First-principles data

At the LAK on r2SCAN geometries level, a Zn atom (neighbours O at 1.94, 1.95 and 1.95 Å; H at 1.65 Å; nearest metal Zn at 2.85 Å; 1.65 Å from the defect) at an O vacancy holding two H (charge 0; as two H on metals; the missing O was bonded to 2 In and 2 Zn; nearest metals Zn at 2.1 Å, Zn at 2.1 Å, In at 2.2 Å, In at 2.8 Å and Zn at 3.2 Å) in amorphous oxide of In and Zn in the atomic ratio 1:5 (remark: such values missed their lab check; a learned potential made the glass; the sign means little, as η is near 1) shows a ⁶⁷Zn NMR quadrupolar coupling parameter C_Q of -12.9 MHz and a quadrupolar asymmetry parameter η$_{Q}$ of 0.87.
According to LAK on r2SCAN geometries, a Zn atom (bonded to 4 O; 3.39 Å from the defect) at interstitial H (charge +1; as a hydroxyl; nearest metals Ga at 2.4 Å, Ga at 2.5 Å, Ga at 2.6 Å, Zn at 2.9 Å and Zn at 3.1 Å) in amorphous oxide of Ga and Zn in the atomic ratio 1:1 (remark: such values missed their lab check; a learned potential made the glass; includes a lasting rearrangement of the glass) has a ⁶⁷Zn NMR quadrupolar coupling parameter C_Q of -22.8 MHz.
According to HSE06 on r2SCAN geometries, a Zn atom (bonded to 4 O; 3.33 Å from the defect) at an O vacancy (charge +2; the missing O was bonded to 2 In and 2 Zn; nearest metals In at 2.4 Å, In at 2.4 Å, Zn at 2.5 Å, Zn at 2.5 Å and Zn at 2.8 Å) in amorphous In-Zn oxide (In:Zn = 1:2) (remark: such values missed their lab check; a learned potential made the glass; includes a lasting rearrangement of the glass) has a ⁶⁷Zn NMR quadrupolar coupling parameter C_Q of 16.0 MHz.
According to HSE06 on r2SCAN geometries, a Zn atom (bonded to 4 O at 1.94 to 2.06 Å) in amorphous oxide of Ga and Zn in the atomic ratio 1:2 (defect-free, quenched sample 3) (remark: such values missed their lab check; a learned potential made the glass) has a ⁶⁷Zn NMR quadrupolar coupling parameter C_Q of 18.5 MHz.
At the r2SCAN meta-GGA level, a Zn atom (bonded to 4 O; 3.14 Å from the defect) at an O vacancy with one H 2.5 Å away (charge -1; as H on metal; the missing O was bonded to 1 Ga and 3 Zn; the metals nearest to the vacant site are Ga at 1.6 Å, Zn at 1.6 Å, Zn at 1.7 Å, Zn at 2.5 Å and Ga at 3.2 Å) in amorphous oxide of Ga and Zn in the atomic ratio 1:5 (remark: such values missed their lab check; a learned potential made the glass; metals trap two of the electrons, and in HSE06 such forms are almost never as stable as charge +1) shows a ⁶⁷Zn NMR quadrupolar coupling parameter C_Q of 15.3 MHz and a quadrupolar asymmetry parameter η$_{Q}$ of 0.74.
According to HSE06 on r2SCAN geometries, a Zn atom (bonded to 4 O; 3.76 Å from the defect) at interstitial H (charge -1; as H on metal; nearest metals Zn at 1.6 Å, Zn at 1.7 Å, Zn at 2.7 Å, In at 2.9 Å and Zn at 3.2 Å) in amorphous oxide of In and Zn in the atomic ratio 1:3 (remark: such values missed their lab check; a learned potential made the glass; usually not the lowest form at this charge; includes a lasting rearrangement of the glass) has a ⁶⁷Zn NMR quadrupolar coupling parameter C_Q of 7.6 MHz.
At the LAK on r2SCAN geometries level, a Zn atom (bonded to 4 O; 3.27 Å from the defect) at an O vacancy holding one H (charge -1; as H on metal; the missing O was bonded to 2 In and 1 Zn; nearest metals In at 1.8 Å, In at 1.9 Å, Zn at 2.2 Å, Ga at 3.3 Å and Zn at 3.5 Å) in a-InGaZnO$_{4}$ (cooling rate 3 K/ps) (remark: such values missed their lab check; a learned potential made the glass; it may ionize in a larger cell; metals trap two of the electrons, and in HSE06 such forms are almost never as stable as charge +1) shows a ⁶⁷Zn NMR quadrupolar coupling parameter C_Q of 28.7 MHz.
At the HSE06 on r2SCAN geometries level, a Zn atom (bonded to 4 O; 2.75 Å from the defect) (the lower in coupling of 2 such) at interstitial H (charge +1; as a hydroxyl; nearest metals In at 2.5 Å, Zn at 2.6 Å, In at 2.6 Å, Zn at 2.7 Å and Zn at 2.8 Å) in amorphous In-Ga-Zn-O (In:Ga:Zn = 2:1:3) (remark: such values missed their lab check; a learned potential made the glass) shows a ⁶⁷Zn NMR quadrupolar coupling parameter C_Q of -21.9 MHz.
At the HSE06 on r2SCAN geometries level, a Zn atom (bonded to 5 O; to 4 O without the defect; 2.78 Å from the defect) at interstitial H (charge -1; as a hydroxyl; nearest metals Ga at 2.6 Å, In at 2.7 Å, In at 2.7 Å, Zn at 2.8 Å and Zn at 2.8 Å) in amorphous In-Ga-Zn-O (In:Ga:Zn = 3:1:2) (remark: such values missed their lab check; a learned potential made the glass; metals trap two of the electrons, and in HSE06 such forms are almost never as stable as charge +1; includes a lasting rearrangement of the glass) shows a ⁶⁷Zn NMR quadrupolar coupling parameter C_Q of 10.8 MHz.
At the r2SCAN meta-GGA level, a Zn atom (bonded to 4 O; 3.55 Å from the defect) at an O vacancy (charge 0; the missing O was bonded to 1 In and 2 Zn; nearest metals In at 1.3 Å, Zn at 1.7 Å, Zn at 2.7 Å, Zn at 2.8 Å and Zn at 3.2 Å) in amorphous In-Ga-Zn-O (In:Ga:Zn = 5:1:6) (remark: such values missed their lab check; a learned potential made the glass; includes a lasting rearrangement of the glass) shows a ⁶⁷Zn NMR quadrupolar coupling parameter C_Q of 25.1 MHz and a quadrupolar asymmetry parameter η$_{Q}$ of 0.52.
According to HSE06 on r2SCAN geometries, a Zn atom (bonded to 3 O; to 4 O without the defect; 1.65 Å from the defect) at an O vacancy (charge 0; the missing O was bonded to 1 In and 3 Zn; nearest metals Zn at 1.5 Å, Zn at 1.6 Å, Zn at 1.6 Å, In at 2.4 Å and Zn at 3.6 Å) in amorphous In-Ga-Zn-O (In:Ga:Zn = 1:1:4) (remark: such values missed their lab check; a learned potential made the glass) has a ⁶⁷Zn NMR quadrupolar coupling parameter C_Q of -23.2 MHz.
According to HSE06 on r2SCAN geometries, a Zn atom (bonded to 4 O at 1.93 to 2.03 Å) in amorphous In-Ga-Zn oxide (In:Ga:Zn = 1:2:1) (defect-free, quenched sample 7) (remark: such values missed their lab check; a learned potential made the glass) has a ⁶⁷Zn NMR quadrupolar coupling parameter C_Q of 17.5 MHz.
At the HSE06 on r2SCAN geometries level, a Zn atom (bonded to 4 O at 1.88 to 2.00 Å) in amorphous In-Ga-Zn-O (In:Ga:Zn = 1:3:6) (defect-free, quenched sample 5) (remark: such values missed their lab check; a learned potential made the glass) shows a ⁶⁷Zn NMR quadrupolar coupling parameter C_Q of -19.6 MHz.
At the LAK on r2SCAN geometries level, a Zn atom (bonded to 4 O; 2.49 Å from the defect) at interstitial H (charge +1; as a hydroxyl; nearest metals Zn at 2.5 Å, Zn at 2.5 Å, In at 2.7 Å, In at 3.0 Å and In at 3.0 Å) in amorphous In-Zn oxide (In:Zn = 1:1) (remark: such values missed their lab check; a learned potential made the glass) shows a ⁶⁷Zn NMR quadrupolar coupling parameter C_Q of -16.0 MHz.
According to r2SCAN meta-GGA, a Zn atom (bonded to 4 O; 3.60 Å from the defect) at an O vacancy with one H 3.7 Å away (charge -1; as H on metal; the missing O was bonded to 1 In and 2 Zn; the metals nearest to the vacant site are Zn at 1.7 Å, In at 1.8 Å, Zn at 1.8 Å, Zn at 3.0 Å and In at 3.4 Å) in amorphous oxide of In and Zn in the atomic ratio 2:1 (remark: such values missed their lab check; a learned potential made the glass; it may ionize in a larger cell; metals trap two of the electrons, and in HSE06 such forms are almost never as stable as charge +1) has a ⁶⁷Zn NMR quadrupolar coupling parameter C_Q of -28.8 MHz and a quadrupolar asymmetry parameter η$_{Q}$ of 0.13.
At the LAK on r2SCAN geometries level, a Zn atom (bonded to 4 O; 3.83 Å from the defect) at an O vacancy holding one H (charge +1; as H on metal; the missing O was bonded to 1 In and 2 Zn; nearest metals Zn at 1.9 Å, Zn at 1.9 Å, In at 2.8 Å, Ga at 3.2 Å and Ga at 3.4 Å) in amorphous In-Ga-Zn-O (In:Ga:Zn = 1:1:2) (remark: such values missed their lab check; a learned potential made the glass) shows a ⁶⁷Zn NMR quadrupolar coupling parameter C_Q of 49.3 MHz.